Task: estimate the rev-vdW-DF2 result for MoO(OH)Cl2 on Si-terminated Mo5Si3(110) (remark: a bond is so stretched that an adsorbate may be little more than its pieces; some starts fell apart, so it may be short-lived).
Answer: r_max(Mo–O), adsorbate-internal bonds 2.27 Å and O–H bond length in the adsorbate 0.98 Å

Task: estimate the rev-vdW-DF2 result for Si-terminated hexagonal MoSi2(10-11) with adsorbed MoO(OH)Cl2 (remark: some starts fell apart, so it may be short-lived).
Answer: r_max(Mo–O), adsorbate-internal bonds 2.19 Å and O–H bond length in the adsorbate 0.98 Å